Computed values

compound	symmetry	system	functional	isotropic ¹⁴N hfcc [MHz]	axial part b of the ¹⁴N hyperfine interaction (A∥ = a_iso + 2b) [MHz]	¹⁴N quadrupole coupling constant e²qQ/h [MHz]	asymmetry parameter η	net unpaired spin inside the atomic Voronoi polyhedron [electrons]	Ns↑ − Ns↓ in the atom's PAW sphere [electrons]
β-trisilicon tetranitride	P63/m, hexagonal	interstitial oxygen adjacent to carbon replacing nitrogen, charge +2, spin 1/2, on the N site with 3 Si at a mean 1.73 Å, about C1 symmetry, nucleus: N with 3 Si at 1.70 to 1.77 Å, 2.87 Å from the atom with the most spin	HSE	7.23	1.83	-2.20	0.18	0.035	0.003